Simulation summary

1. Co₂GePd₂Si₃ [#6]: r2SCAN (remark: doubtful: it includes the strain energy of another functional's geometry) formation energy from the elements -0.4 eV per atom